DFT results

With HSE06 at r²SCAN's lattice, we obtain for the point defect B_i in Si-I (defect charge -1, near-Cs geometry, strictly C1) an average B–Si bond length (2 bonds of the defect B, 64-site supercell, single k-point) of 1.961 Å.